DFT results

HgAs<sub>2</sub>O<sub>6</sub> [P-31m] by r2SCAN, averaged at 300 K → mean hole effective mass m<sub>h</sub>* 1.05 m₀
CdHgAsBr [Pmma] by r2SCAN+rVV10, averaged at 300 K → mean hole effective mass m<sub>h</sub>* 0.51 m₀
BiRhTe (bismuth rhodium telluride) [P2<sub>1</sub>3] by r2SCAN, averaged at 300 K → mean hole effective mass m<sub>h</sub>* 0.29 m₀
SnIn<sub>4</sub>TeI<sub>4</sub> [I4] by r2SCAN+rVV10, averaged at 300 K → mean hole effective mass m<sub>h</sub>* 0.30 m₀
trigonal antimony triiodide by r2SCAN+rVV10, averaged at 300 K → mean hole effective mass m<sub>h</sub>* 2.16 m₀
Ac<sub>2</sub>ZnO<sub>4</sub> (actinium zinc oxide) [Cmce] by r2SCAN, averaged at 300 K → mean hole effective mass m<sub>h</sub>* 0.72 m₀
mercurous tungstate [C2/c] by r2SCAN+rVV10, averaged at 300 K → mean hole effective mass m<sub>h</sub>* 1.56 m₀
In<sub>2</sub>Te<sub>2</sub>Se [Cc] by r2SCAN+rVV10, averaged at 300 K → mean hole effective mass m<sub>h</sub>* 0.68 m₀
InMgPS [Pmn2<sub>1</sub>] by a calculation of effective masses (r2SCAN on HSE06's structure, without spin-orbit coupling) → mean hole effective mass m<sub>h</sub>* 0.34 m₀, DOS effective mass of electrons m<sub>de</sub> 0.19 m₀, lightest principal electron mass 0.16 m₀, m*<sub>e</sub> along the heaviest axis 0.23 m₀, CB to CB+1 separation ΔE at the CBM k-point 0.63 eV, hole density-of-states effective mass 0.82 m₀
PbThV<sub>2</sub>O<sub>8</sub> (lead thorium vanadium oxide) [I-4m2] by r2SCAN, averaged at 300 K → mean hole effective mass m<sub>h</sub>* 1.30 m₀
InCrF4 [P4/mmm] by r2SCAN, averaged at 300 K → mean hole effective mass m<sub>h</sub>* 3.46 m₀
CsGeIBr<sub>2</sub> [P2<sub>1</sub>2<sub>1</sub>2<sub>1</sub>] by r2SCAN+rVV10, averaged at 300 K → mean hole effective mass m<sub>h</sub>* 1.91 m₀
MgGeO3 [C2/m] by r2SCAN, averaged at 300 K → mean hole effective mass m<sub>h</sub>* 3.95 m₀
LiBaP (lithium barium phosphide) [P2<sub>1</sub>3] by r2SCAN+rVV10, averaged at 300 K → mean hole effective mass m<sub>h</sub>* 1.23 m₀
indium telluride chloride [Pnnm] by r2SCAN+rVV10, averaged at 300 K → mean hole effective mass m<sub>h</sub>* 1.03 m₀
CsCrSnSe4 [Pm] by r2SCAN+rVV10, averaged at 300 K → mean hole effective mass m<sub>h</sub>* 1.04 m₀
sodium thioantimonite [P2<sub>1</sub>3] by r2SCAN, averaged at 300 K → mean hole effective mass m<sub>h</sub>* 6.45 m₀
indium monotelluride [C2/m] by r2SCAN+rVV10, averaged at 300 K → mean hole effective mass m<sub>h</sub>* 0.51 m₀ [experimental value: InTe (tetragonal, I4/mcm): hole mass = 0.26 m_e]
Ba<sub>3</sub>O<sub>4</sub> [I4/mmm] by r2SCAN, averaged at 300 K → mean hole effective mass m<sub>h</sub>* 1.06 m₀
RaPoO<sub>3</sub> [R3c] by r2SCAN, averaged at 300 K → mean hole effective mass m<sub>h</sub>* 0.60 m₀
suredaite (SnPbS<sub>3</sub>) by r2SCAN+rVV10, averaged at 300 K → mean hole effective mass m<sub>h</sub>* 0.69 m₀
SrMg<sub>2</sub>N<sub>2</sub> (strontium magnesium nitride) [P6<sub>3</sub>/mmc] by r2SCAN+rVV10, averaged at 300 K → mean hole effective mass m<sub>h</sub>* 0.82 m₀
lead sulfide [Immm] by r2SCAN, averaged at 300 K → mean hole effective mass m<sub>h</sub>* 0.41 m₀ [experimental value: PbS (Fm-3m): hole mass = 0.1 m_e]
ZnCd<sub>2</sub>Ge<sub>3</sub>O<sub>9</sub> [P-3] by r2SCAN, averaged at 300 K → mean hole effective mass m<sub>h</sub>* 4.99 m₀
CsMnCrBr<sub>6</sub> (cesium manganese chromium bromide) [R3] by r2SCAN+U+rVV10, averaged at 300 K → mean hole effective mass m<sub>h</sub>* 2.21 m₀
Ba2YNbO6 [Fm-3m] by r2SCAN, averaged at 300 K → mean hole effective mass m<sub>h</sub>* 2.19 m₀
YInSb2O8 [P-31m] by a calculation of effective masses (r2SCAN on HSE06's structure, without spin-orbit coupling) → mean hole effective mass m<sub>h</sub>* 8.56 m₀, DOS effective mass of electrons m<sub>de</sub> 0.39 m₀, lightest principal electron mass 0.40 m₀, m*<sub>e</sub> along the heaviest axis 0.42 m₀, CB to CB+1 separation ΔE at the CBM k-point 2.38 eV, hole density-of-states effective mass 10.51 m₀
BiCuS2 [R-3m] by a calculation of effective masses (r2SCAN on HSE06's structure, without spin-orbit coupling) → mean hole effective mass m<sub>h</sub>* 0.339 m₀, DOS effective mass of electrons m<sub>de</sub> 0.736 m₀, lightest principal electron mass 0.25 m₀, m*<sub>e</sub> along the heaviest axis 0.29 m₀, CB to CB+1 separation ΔE at the CBM k-point 2.74 eV, hole density-of-states effective mass 1.768 m₀
BaSn2O5 [Cmmm] by a calculation of effective masses (r2SCAN on HSE06's structure, without spin-orbit coupling) → mean hole effective mass m<sub>h</sub>* 4.04 m₀, DOS effective mass of electrons m<sub>de</sub> 0.22 m₀, lightest principal electron mass 0.20 m₀, m*<sub>e</sub> along the heaviest axis 0.25 m₀, CB to CB+1 separation ΔE at the CBM k-point 3.39 eV, hole density-of-states effective mass 7.53 m₀
CdI2-type MgI2 [P-3m1] by r2SCAN, averaged at 300 K → mean hole effective mass m<sub>h</sub>* 1.16 m₀
spinel zinc gallate by r2SCAN, averaged at 300 K → mean hole effective mass m<sub>h</sub>* 2.07 m₀
NaCu<sub>3</sub>O<sub>2</sub> (sodium copper oxide) [Ibam] by r2SCAN, averaged at 300 K → mean hole effective mass m<sub>h</sub>* 1.534 m₀